r²SCAN predicts that the (0 1 0) surface of monoclinic Ag3F7Si (Cm, no. 8) (Ag-terminated, with 2 F beneath) has a surface energy per unit area of 0.3 J/m^2.
r2SCAN+rVV10 gives the (001) surface of Ba2SiP2 (P21/c) (ending in Si over Ba) a surface energy per unit area of 0.8 J/m^2.
r²SCAN predicts that the (0 0 1) surface of triclinic CsKMo3O10 (P-1, no. 2) (O-terminated, with Cs beneath) has a surface energy per unit area of 0.2 J/m^2.
r²SCAN predicts that the (112) surface of SrRh2B2N (I4/mmm) (ending in B over SrRh2N) has a surface energy per unit area of 1.4 J/m^2.
r2SCAN+rVV10 predicts that the (0 0 1) surface of triclinic Nb2S11Tl4 (P-1, no. 2) (S-terminated, with Tl beneath) has a surface energy per unit area of 0.3 J/m^2.
r²SCAN predicts that the (1 1 -1) surface of monoclinic BPd4 (C2/c, no. 15) (Pd-terminated, with Pd, Pd and PdB beneath) has a surface energy per unit area of 1.6 J/m^2.
r²SCAN predicts that the (1 1 0) surface of tetragonal Au4Mn (I4/m, no. 87) (Au-terminated, with Au and Mn beneath) has a surface energy per unit area of 1.2 J/m^2.
r²SCAN gives the (010) surface of YSc4O (Cmcm) (ending in Y over Sc) a surface energy per unit area of 1.4 J/m^2.
r²SCAN predicts that the (1 1 2) surface of orthorhombic rhodium vanadate (Cmcm, no. 63) (terminated by half a layer of O, with half a layer of O and O beneath) has a surface energy per unit area of 1.3 J/m^2.
r²SCAN predicts that the (2 0 -1) surface of monoclinic AgBa2MoO6 (C2/m, no. 12) (terminated by half a layer of Ag, with BaO2 beneath) has a surface energy per unit area of 0.7 J/m^2.
r2SCAN+rVV10 gives the (0 0 1) surface of orthorhombic BaSb2Zn2 (Pnma, no. 62) (Ba-terminated, with Sb beneath) a surface energy per unit area of 0.7 J/m^2.
r²SCAN gives the (11-2) surface of La5Sn2O12 (C2/m) (ending in O over SnO4, O and 5 La) a surface energy per unit area of 0.7 J/m^2.